When a free-standing [10-10] nanowire (d = 0.83 nm) of hexagonal WC [P-6m2] (wire stoichiometry W13C13, 26 atoms in the 1D unit cell, temperature 300 K, axial current flow) is calculated with DFT-r2SCAN (remark: not checked against measurements; magnetic here, unlike the bulk, perhaps spuriously; another spin state competes; the k-mesh may miscount a channel), the ballistic conductance (Fermi level shifted by -0.2 eV) is 2.26 G₀, the ballistic conductance (Fermi level shifted by -0.1 eV) is 2.30 G₀, the ballistic conductance (Fermi level shifted by +0.1 eV) is 2.65 G₀ and the ballistic conductance (Fermi level shifted by +0.2 eV) is 1.99 G₀.
When Si(i) in 3C-SiC (most favourable atomic arrangement for each defect charge) is calculated with DFT-r2SCAN (remark: the spin is unsure; not checked against measurements), the transition level above valence band (+3/+2) is 1.39 eV, the pressure coefficient of the transition level's height above the valence band (+3/+2) is -4 meV/GPa and the pressure coefficient of the transition level's depth below the conduction band (+3/+2) is 1 meV/GPa.
We ran optB88-vdW//rev-vdW-DF2 on SiH3SiH/Mo3Si(110) (Si-terminated) (remark: the same calculation in rev-vdW-DF2 missed its lab check; an adsorbate has partly split) and found that its formation energy (against SiH4(g) and H2(g)) is -1.50 eV.
When Se-site NH2 substitutional in a freestanding trigonal-prismatic (2H) WSe2 monolayer is calculated with rev-vdW-DF2, the most stable charge with Fermi level in mid gap is 1 e.